{"formula": "tetragonal RuCuZn2", "sg": "#123", "case": "point defect Vac(Zn)[0], 32-atom cell", "xc": "r2SCAN", "mean outward displacement of first-shell atoms from the defect site [Å]": -0.043, "maximum host-atom displacement [Å]": 0.098}
{"formula": "tetragonal K5CoPoO2", "sg": "#123", "case": "point defect Te(Po), 1 in 4", "xc": "r2SCAN", "cell parameter a [Å]": 5.435, "c lattice constant [Å]": 8.915, "⟨d⟩ from the doped site to its 12 NNs [Å]": 3.699, "relative change in volume per atom [%]": -0.411}